Simulation summary

vdW-DF-C09 run on Sn2Pb3HgSe6 (space group C2/m, #12) (remark: doubtful: it includes the strain energy of another functional's geometry) finished: alloy formation enthalpy from the C2/m parent compounds Sn5HgSe6 and Pb5HgSe6 = 1.124 meV per atom